Calculated properties

Compound  Space group  System  Functional  Mean NN distance [Å]  Film thickness (nucleus to nucleus) [Å]  Separation of the closest pair of atoms [Å]
SrVN2  #14  (0 1 0) face, film thickness 7.3 Å  DFT (PBEsol)  1.945  5.945  1.703